Simulation summary

## wurtzite AlN with Ga on 8.33% of the cation sites and Y on 8.33% of the cation sites, stress-free, one quasi-random Al40Ga4Y4N48 cell
HSE06 results
remark: not checked against measurements
lattice constant a: 3.170 Å
lattice constant c: 5.047 Å